Calculated properties

When BaMgTe2O6 [Pnma] is calculated with r²SCAN, the calculated density is 5.49 g/cm^3 and the cohesive energy Ec is 4.54 eV per atom.
When Mg2SeS [R-3m] is calculated with r2SCAN+rVV10, the net spin moment is 0.00 Bohr magnetons per atom.
When ZnGaGeN3 [P21] is calculated with HSE06, the net spin moment is 0.00 Bohr magnetons per atom.
We ran PBEsol on Mg3Ag [Pm-3m] and found that its net spin moment is 0.00 Bohr magnetons per atom.
When AuAlO2 [R-3m] is calculated with r²SCAN, the r2SCAN full-QHA average linear CTE at 300 K is 7.4 10⁻⁶/K, the absolute ratio of negative- to positive-Grüneisen mode contributions to thermal expansion at 300 K, calculated with r²SCAN is 0.00 % and the ratio of lattice thermal conductivity to coefficient of linear thermal expansion at 300 K (r2SCAN) is 5.31 MW/m.
We ran a learned potential, on a structure that the potential relaxed and DFT didn't on BaLi3B6C6 [P-31m] and found that its volume of the MLFF-optimized structure without DFT optimization is 10.33 A^3/atom, its energy of formation ΔEf from a machine-learned interatomic potential at the geometry optimized with that potential rather than DFT is -0.335 eV per atom and its ML-potential decomposition energy (negative if stable, structure relaxed by the potential and not by DFT) is 84 meV/atom.
When ordered Hf0.75Ti0.25 [P63/mmc] is calculated with r²SCAN, the shear modulus is 58 GPa and the Young's modulus is 149 GPa.
We ran r²SCAN on a (010)-oriented surface of ordered LaTa0.5Nb0.5ON2 [Pmn21] and found that its surface energy per unit area is 1.25 J/m².
When a (010)-oriented surface of Pt2GeTe [Pmc21] is calculated with r2SCAN+rVV10, the E_vac − EF is 4.66 eV.
We ran r²SCAN on nickel gallium silicide (NiGaSi) [F-43m] and found that its shear modulus is 52 GPa and its Young's modulus is 139 GPa.
When radium hafnium selenide (RaHfSe3) [P63/mmc] is calculated with r2SCAN+rVV10, the theoretical electronic band gap is 0.00 eV.
When the (10-10) surface of MnFe6Ge2 [P-3m1] is calculated with r²SCAN, the surface energy per unit area is 2.00 J/m².
When Ga2LiSbTe2 [I-4m2] (start: r²SCAN, carriers: holes) is calculated with G0W0@r2SCAN, the minimum directional hole effective mass (G₀W₀) is 0.34 m_e, the G0W0 hole effective mass along the heaviest direction is 0.79 m_e, the assured hole density-of-states effective mass (G0W0) is 0.37 m_e, the Nv*K* (holes, G_0W_0) is 0.8 and the assured hole Fermi-surface complexity factor Nv*K* at the G₀W₀ level is 0.8.
When Co5FeW3Ti3CaNa2As9 [Cm] is calculated with HSE06, the theoretical electronic band gap is 0.96 eV.
We ran HSE06 on Cs3TaO6 [Fmm2] and found that its atomic volume is 22.4 A^3/atom.
When GdScWO6 [Pna21] is calculated with HSE06 (remark: the magnetic order is undecided), the net spin moment is 0.00 Bohr magnetons per atom.
When silver indium iridium oxide (Ag2InIrO4) [P-31m] is calculated with HSE06, the theoretical electronic band gap is 1.25 eV.
When lithium niobium oxide (LiNb3O8) [P21/c] is calculated with r2SCANh (remark: without LO-TO splitting), the highest phonon wavenumber at q = 0 (without LO–TO splitting) is 920 cm-1.
When a (101)-oriented surface of yttrium platinum oxide (Y8Pt8O27) [C2] is calculated with r²SCAN, the ionisation energy is 5.02 eV.
We ran HSE06 on epsilon-VO5P [Cc] and found that its theoretical Eg^dir is 3.33 eV.
We ran HSE06 on CaGeN2 [R-3m] and found that its theoretical electronic band gap is 3.16 eV.
When Nd3O4F [R-3m] is calculated with r²SCAN, the calculated density is 7.02 g/cm^3 and the signed distance to the hull of all other phases (positive above) is 9 meV/atom.
We ran r2SCAN+rVV10 on bismuth antimonide (BiSb) [Fm-3m] and found that its bulk modulus B is 59 GPa.
When monoclinic VO2 [P21/c] (gap: own, wavelength: 365, period: 100, width: 30, height: 150) is calculated with Meep, on r2SCAN+U, the wire-grid extinction ratio (ER) at λ = 365 nm is 21.9 dB and the transmittance of the wire-grid polariser at a wavelength of 365 nm is 69 %.